DFT results

With LDA, we obtain for Hf₂ZrW₃N₆ (hafnium zirconium tungsten nitride) (space group P3) (remark: doubtful: it includes the strain energy of another functional's geometry) a formation enthalpy of -1.44 eV/atom.
Calculations on a (010) slab of In₃GaTe₄ (indium gallium telluride) (space group P1̄) (7.0 Å film) with r²SCAN (remark: doubtful) yield a vacuum work function of 4.54 eV.
With LDA, we obtain for a (112̄0) slab of In₂Al₃As₅ (indium aluminum arsenide) (space group R3m) (8.3 Å film) an ionisation energy of 5.29 eV.
Calculations on wurtzite AlN(101̄0) surface (space group P6₃mc) (5.4 Å film) with SevenNet-0 (machine-learned potential) yield a surface energy σ of 1.92 J/m^2.
Calculations on a (110) slab of PbSnO₃ (lead tin oxide) (space group Cmcm) (6.2 Å film) with PBEsol yield an ionisation energy of 5.50 eV.
Calculations on a substitutional arsenic impurity at the selenium site (As_Se) in zinc-blende MgSe (1 in 16) with PBEsol yield a unit-cell edge length a of 5.945 Å, a mean dopant-site bond length (CN = 4) of 2.602 Å and a ΔV/V (per-atom volumes) of 0.463 %.
With PBE+D3(BJ), we obtain for a nanosheet of AlOCl (space group Pmmn) (2 layers) a cleaving energy of 0.24 J/m^2.
Calculations on L21 MnCo₂Sb(110) surface (6.3 Å film) with PBEsol yield a magnetic moment of 1.19 μB/atom.
Calculations on intermetallic CaAu₂Cd (space group Fm3̄m) with LDA yield a density of states N(E) averaged over approximately E_F ± 0.2 eV of 0.382 states/eV per atom and an average electron speed at the Fermi level of 9.209 10⁵ m/s.
With HSE06@PBE, we obtain for alpha-HGaO₂(010) surface (space group Pnma) (4.5 Å film) an electron affinity of 5.29 eV.
With r2SCAN+rVV10, we obtain for a substitutional indium impurity at the tin site (In_Sn) in ZrSnS₄ (zirconium tin sulfide) (space group P3m1) (1 in 4) (remark: doubtful: it includes the strain energy of another functional's geometry) a substitution energy of 0.78 eV.
With LDA, we obtain for a neutral Sb-on-Li antisite in LiSbBr4 (space group R-3m) (24-atom cell, from the pure elements) (remark: doubtful: it includes the strain energy of another functional's geometry) a defect formation enthalpy ΔH_f of 0.80 eV.
Calculations on a (110) thin film of intermetallic Mn₂PdNi (about 8 Å thick (on the ordered crystal's own axes), with Co for the outermost Mn) with PBEsol yield a magnetic moment of 1.62 μB/atom.
Calculations on a neutral gallium-site vacancy (V_Ga) in Cu₂GaAlO₄ (copper gallium aluminum oxide) (space group P3̄m1) (32-atom cell) with r²SCAN yield a net spin magnetic moment per cell of 3 μB and a highest spin moment of any atom of 0.235 μB.
With PBEsol, we obtain for a neutral zinc-site vacancy (V_Zn) (site 3 of 3) in MgZn₃O₄ (magnesium zinc oxide) (space group Cm) (under -2.4% of biaxial strain in the (11-20) plane, 32-atom cell, from the pure elements) a defect formation enthalpy ΔH_f of 5.64 eV.
With r2SCAN+rVV10, we obtain for a nanosheet of PbSnS₂ (lead tin sulfide) (space group Amm2) (1 layer) a cleaving energy of 0.52 J/m^2.
Calculations on SnPbSi₄Ge₆ (space group Cm) with SevenNet-0 (machine-learned potential) yield a volume of 24.9 A^3/atom.
With PBE+D3(BJ), we obtain for a nanosheet of ZrVS₂Se₂ (space group Pm) (2 layers) a magnetic moment of 0.18 μB/atom.
With PBEsol, we obtain for InBP₂(112̄0) surface (space group R3m) (9.1 Å film) an ionisation energy of 4.77 eV.
Calculations on a (010) slab of PtPdSi₂ (platinum palladium silicide) (space group Pmc2₁) (6.1 Å film) with revPBE yield a density of states N(E) averaged over approximately E_F ± 0.2 eV of 0.471 states/eV per atom.
Calculations on Zn₂Cd₂TeSe₂S (space group P2) with PBE+D3 (remark: doubtful: it includes the strain energy of another functional's geometry) yield a formation enthalpy of -0.60 eV/atom.
Calculations on a substitutional silicon impurity at the germanium site (Si_Ge) (next to 4 Sn) in SnGe₂ (tin germanide) (space group P3m1) (1 in 16) with PBE yield a density of states N(E) averaged over approximately E_F ± 0.4 eV of 0.089 states/eV per atom.
With vdW-DF-cx, we obtain for a substitutional copper impurity at the magnesium site (Cu_Mg) in MgZnO₂ (magnesium zinc oxide) (space group P6̄m2) (1 in 8) a net spin magnetic moment per cell of 1 μB and a highest spin moment of any atom of 0.576 μB.
With PBEsol, we obtain for B2 RhAl(110) surface (space group Pm3̄m) (12.7 Å film) a density of states N(E) averaged over approximately E_F ± 0.2 eV of 0.329 states/eV per atom.